Calculated properties

PBEsol ΔSCF on r2SCAN+rVV10 geometries predicts that a C atom (in C8H13Pt; bonded to H, 2 C and Pt, and to Mo of the surface) of the adsorbed product of the step Pt(MeCp)Me3 → Pt(MeCp)Me2* + Me* on adsorbate-free Mo (110) facet (at a coverage of 0.89/nm²) (remark: not checked against measurements; the product may have lower forms) has a core-level C 1s binding-energy shift (relative to C bonded to H, 2 C and Pt in gaseous Pt(MeCp)Me3, 1.43, 1.43 and 2.33 Å from its heavy neighbours, after adding the adsorbate-free surface's work function) of -0.84 eV. RPBE on rescaled r2SCAN geometries gives the Ti-O pair (Ti on Al's site and interstitial O) in CuAl2 (space group I4/mcm) (θ phase structure, 96-site supercell, 2.05 Å apart, sharing no host neighbours, O beside 3 Al) (remark: not checked against measurements; the interaction reaches far, so further shells and periodic images may matter; may not be converged with the k-mesh) an E$_{b}$ (positive if bound) of 0.032 eV. LC-ωPBE-D3(BJ)/SMD//B3LYP-D4 predicts that the aqueous cleavage of the Ge-O bond of Ge(GeH3)3-OH (a cluster model of germanium) by F⁻ (3 further explicit waters, etchant at 1 mol/L, associative path) (remark: this method missed its lab check; no saddle was found, so a constrained structure stands in for it) has a G$_{rel}$ of the 1st TS (forming Ge–F bond, 25 °C, zero at separated reactants) of 62.7 kJ/mol. r2SCAN+rVV10 on rescaled r2SCAN geometries gives interstitial P in ruthenium aluminide (space group Pm-3m) (p(PH$_{3}$) = p(H$_{2}$) = 1 bar, assuming no compound formation) (remark: not checked against measurements) a log10 of the equilibrium concentration of dissolved P in atoms per host atom at 100 °C of -35.3, a log10 of the equilibrium concentration of dissolved P in atoms per host atom at 400 °C of -19.4 and a log10 of the equilibrium concentration of dissolved P in atoms per host atom at 800 °C of -11.9. HISS gives O-site F in amorphous In-Zn mixed oxide ([In]:[Zn] = 1:5) (averaged over sites, Fermi level at E$_{C}$, chemical potentials from ½F$_{2}$ and ½O$_{2}$) (remark: a learned potential made the glass; not checked against measurements) a formation energy in charge state +1 of -0.85 eV. RPBE//rev-vdW-DF2 predicts that CH2C adsorbed on Rh(211) (remark: the same calculation in rev-vdW-DF2 missed its lab check) has a formation energy with CH$_{4}$(g) and H$_{2}$(g) as reference states of 2.30 eV. ωB97M-V//ωB97X-D3(BJ) gives the gas-phase dissociation ZrCl4(CO)⁺ → ZrCl4 + CO⁺ (remark: not checked against measurements) a dissociation energy D_0 of 3.86 eV. r2SCAN+rVV10 gives an O atom (bonded to C, and to Al of the surface) of intact adsorbed acetone on am-Al$_{2}$O$_{3}$ with a surface OH concentration of 7.2 per nm² (at a coverage of 0.90/nm²) (remark: one small patch, and a learned potential made the glass; the surface is metastable, as it has a lower form) an oxygen–carbon bond length of 1.24 angstrom, an O–Al bond length to the surface of 1.95 angstrom and a height relative to the topmost heavy atom of the surface before adsorption of -0.1 angstrom. PBEsol on r2SCAN geometries predicts that gold in place of an nickel atom in amorphous Ni$_{50}$Zr$_{50}$ (site-averaged) (remark: not checked against measurements; a learned potential made the glass; only 1 site gave a value; sites were chosen for an easy hop of the host's atom) has a defect-pair binding energy with a neighbouring V_Ni (positive: attractive, negative: repulsive) of -0.19 eV and a jump barrier into an adjacent nickel vacancy of 0.35 eV. LAK on r2SCAN geometries predicts that an O atom (bonded to 2 In and 1 Zn at 1.94 to 2.08 Å) in melt-quenched amorphous InGaZnO$_{4}$ (quench rate 3 K/ps) (quenched structure 2, no defects) (remark: such values missed their lab check; a learned potential made the glass) has an oxygen-17 quadrupolar coupling C_Q of 4.69 MHz. RPBE//rev-vdW-DF2 predicts that the reaction Ru(dmbd)(CO)3* → Ru(CH3C(CH)C(CH2)CH3)(CO)3* + H* on Ru/Si-terminated CsCl-type RuSi(110) precovered with 1.2 dmbd per nm² (1.7 nm² cell, dmbd: 2,3-dimethylbutadiene) (remark: the reactant is unbound in this method, so this means little) has an activation energy (E$_{a}$) relative to the adsorbed reactant state of 1.75 eV. PBE0-D3(BJ)/SMD//B3LYP-D4 with no outer waters gives ligand exchange between [Ge(OH)$_{5}$]⁻ and C$_{2}$H$_{5}$NO$_{2}$ yielding [Ge(C$_{2}$H$_{4}$NO$_{2}$)(OH)$_{4}$]⁻ and H$_{2}$O in aqueous solution (ligand, in any protonation state: glycinate) (remark: not checked against measurements, and ωB97M-V/SMD's mean absolute error on binding constants is 8.1 log units) a logarithmic equilibrium constant log K at 25 °C of 3.5. r2SCAN + Boltzmann transport with a constant mean free path gives LaIr2Si2 (space group P4/nmm) (r2SCAN structure) (remark: this method missed its lab check; so anisotropic that a polycrystal's value can lie far from the mean) a weak-field ordinary Hall coefficient at 295 K with the magnetic field along the a axis of 3.51 ×10⁻¹⁰ m³/C, an ordinary Hall coefficient R$_{0}$ in the low-field limit (T = 295 K, H ∥ c, negative for electrons) of 0.626 ×10⁻¹⁰ m³/C and an ordinary ⟨R$_{H}$⟩ (295 K, B → 0, orientation average) of 2.55 ×10⁻¹⁰ m³/C. r²SCAN predicts that interstitial H at the coincidence interface of B20 CoSi(001) with Ru(0001) (one solute atom per 0.96 nm², with Ru strained 2.5% and -1.4% to fit a 5:15 surface-cell match at 11.6° rotation) (remark: not checked against measurements; an idealized interface, with no sites tried inside the Ru; the host has moments that may be an artifact; the interface was relaxed in a higher electronic state; the conductor would break within itself first) has a free-surface segregation energy from an interstitial site in bulk CoSi (negative if bound) (solute on the Ru fracture surface) of -1.53 eV. r2SCAN + transition-state theory with r2SCAN vibrations predicts that Si_Zr–V_Zr defect complex in zirconium disilicide (space group Cmcm) (remark: this method missed its lab check on diffusion in compounds; a lower path may exist) has a base-10 logarithm of the a-axis defect diffusivity in cm²/s at 300 °C of -27.0. r2SCAN on r2SCAN+rVV10 geometries gives a surface Ir atom (bonded to 9 Ir, and to In of the adsorbate; level with the adsorbate-free surface's top heavy atom; one of 3 alike) beside the adsorbed product of the step InMe3 → InMe2* + Me* on adsorbate-free Ir (111) facet (at a coverage of 0.98/nm²) (remark: the product may have lower forms) a ground-state Bader charge of Ir of -0.16 e, an atoms-in-molecules (AIM) charge on Ir with the core vacancy present and its charge counted of -0.30 e and a spread of the Ir 4f7/2 initial-state shifts across like atoms (highest minus lowest) of 0.07 eV. LDA + Landauer transport gives the F-decorated interface (7 F/nm²) between two C40 VSi$_{2}$(0001) crystals (bottom-up layer sequence, 0° between close-packed rows) (remark: the same calculation in r2SCAN missed its lab check on sharp joins of pure metals; an idealized interface; its magnetic state is unsure; a lower structure may exist) a RA of the spin-up channel alone of 8.85 fΩ m² and a specific resistance for spin-down electrons of 8.77 fΩ m². LAK on r2SCAN geometries gives a Zn atom (bonded to 5 O; to 6 O without the defect; 3.60 Å from the defect) at an O vacancy (charge +2; the missing O was bonded to 4 In; nearest metals In at 2.2 Å, In at 2.4 Å, In at 2.4 Å, In at 2.4 Å and Zn at 3.6 Å) in amorphous In-Ga-Zn oxide (In:Ga:Zn = 5:1:3) (remark: such values missed their lab check; a learned potential made the glass) an electric quadrupole interaction constant C_Q(⁶⁷Zn) of 7.7 MHz. r2SCAN+rVV10//rev-vdW-DF2 predicts that the elementary step COOH* + * → CO* + OH* on Al-terminated Al$_{3}$Ti(110) (remark: the same calculation in rev-vdW-DF2 missed its lab check) has an activation energy (E$_{a}$) relative to the adsorbed reactant state of 0.37 eV. r2SCAN-D4//ωB97X-D3(BJ) gives gas-phase ligand exchange between WOF$_{4}$ and AlH(CH$_{3}$)$_{2}$ to form WH(O)F$_{3}$ and Al(CH$_{3}$)$_{2}$F (remark: not checked against measurements) a Δ$_{r}$H(298 K) of -52.6 kJ/mol. ωB97X-D3(BJ) gives the gas-phase reaction Hf(CH3)2Cp2 + HOSiH2OSiH2OH → Hf(OSiH2OSiH2OH)(CH3)2Cp + CpH (second reactant: a molecular model of a pair of neighbouring silanols; surface modeled: silica) (remark: the new group bends back onto the metal, which a surface may not allow) a reaction entropy change ΔS at 298 K and a pressure of 1 bar of -7.5 J/(mol K) and a ΔZPVE from reactants to products of -4.4 kJ/mol. LDA gives perovskite SrTiO3 with 1 In for Ti and 1 interstitial H in 8 formula units (lowest arrangement found, stress-free, space group P1, pseudocubic axes a ≤ b ≤ c) (remark: not checked against measurements; the cell is polar, so this may be a frozen ferroelectric's response; omits the quantum motion that keeps real SrTiO3 non-polar; includes local shifts around the defects) an ionic polarization P$_{ion}$ (nominal charges) of 13.0 μC cm⁻². r²SCAN gives carbon at the coincidence-lattice interface between Ru(0001) and the N-terminated (000-1) face of wurtzite-structure AlN (areal solute density 1/0.76 nm⁻², commensurate 4:3 surface cells, θ = 30°, ε(AlN) = 0.5%, 0.5%) (remark: not checked against measurements; an idealized interface, with no sites tried inside the AlN) a bulk-to-free-surface segregation energy of an interstitial solute in ruthenium, onto the Ru fracture surface (negative ⇒ segregation favoured) of -1.73 eV. a collision-limit estimate on PBE0-D3(BJ) predicts that the gas-phase reaction AlHBr2 → AlHBr + Br (remark: not checked against measurements) has a common logarithm of an upper bound on the high-pressure-limit rate constant in s⁻¹ at 200 °C of -28.4, a common logarithm of an upper bound on the high-pressure-limit rate constant in s⁻¹ at 300 °C of -20.6 and a common logarithm of an upper bound on the high-pressure-limit rate constant in s⁻¹ at 400 °C of -15.0. PW6B95-D3(BJ)//ωB97X-D3(BJ) predicts that the ligand-exchange pathway from PtCl2(CO)2 + Si2H6 to PtHCl(CO)2 + SiH3SiH2Cl in the gas phase (remark: not checked against measurements) has a Δ$_{r}$H(298 K) of -60.4 kJ/mol. harmonic transition-state theory on rev-vdW-DF2 gives the elementary step Al(CH$_{3}$)$_{3}$I* + ScI$_{2}$* → Al(CH$_{3}$)$_{2}$I* + Sc(CH$_{3}$)I$_{2}$* on Al/Sc-terminated Al$_{3}$Sc(111) (remark: this method missed its lab check on barriers; the saddle is only one stage's, and another may be higher; DFT didn't follow the whole path) a log10 of the reverse rate coefficient in s⁻¹ per surface site at 300 °C, for unit coverages of the reacting species of 6.2. HSE06-D3(BJ) on r2SCAN+rVV10 geometries predicts that a bilayer of α-In2Se3 (fourfold side down) on α-In2Se3 (fourfold side up) in AcBbA BcCaB stacking (under a vertical pressure of 0.5 GPa, sites lettered from the bottom, anions in capitals) (remark: not checked against measurements; a layer's own planes slip at some shifts, so it may keep its form only by symmetry) has an electrostatic potential offset between vacuum plateaus (top minus bottom) of 0.6 mV. GGA-PBEsol predicts that monolayer MoS$_{2}$ with an adsorbed Sn_5 cluster (no chemical reaction with the support) (remark: the same calculation in r2SCAN+rVV10 missed its lab check) has an energy of the heaped or upright form less the flat-lying form of -0.68 eV. HSE predicts that missing O atom with 2 F atoms added, near the boundary of amorphous Al$_{2}$O$_{3}$ on amorphous InGaZn$_{4}$O$_{7}$ (z = 5.2 Å into amorphous Al$_{2}$O$_{3}$, with z = 0 at interface 1) (remark: one site in one model; shallow levels aren't counted; includes a wider rearrangement of the stack) has a thermodynamically stable charge state for all Fermi levels in the gap of amorphous InGaZn$_{4}$O$_{7}$ of 0.00 e. rev-vdW-DF2 on r2SCAN+rVV10 geometries gives one Y atom on free-standing monolayer h-BN with a single N vacancy (remark: the same calculation in r2SCAN+rVV10 missed its lab check) a −ΔE$_{ads}$ at the most stable site, relative to the free atom of 2.43 eV and a ΔE$_{min}$ (ref. adatom on pristine sheet) of -1.86 eV. ωB97M-V//ωB97X-D3(BJ) gives the gas-phase dissociation C2F3Cl⁺ → CFClCF + F⁺ (parent molecule: chlorotrifluoroethylene) (remark: not checked against measurements) a dissociation energy D_0 of 13.42 eV. r2SCAN+rVV10//rev-vdW-DF2 predicts that the CH$_{2}$CH$_{2}$CH$_{2}$CHCH ring adsorbed on the silicon-terminated (210) face of TiSi (axes ordered b < c < a) (remark: the same calculation in rev-vdW-DF2 missed its lab check on binding energies) has a G$_{ads}$ (harmonic), 10 Pa, 200 °C of 0.38 eV, a G$_{ads}$ (harmonic), 10 Pa, 300 °C of 0.63 eV and a G$_{ads}$ (harmonic), 10 Pa, 400 °C of 0.88 eV.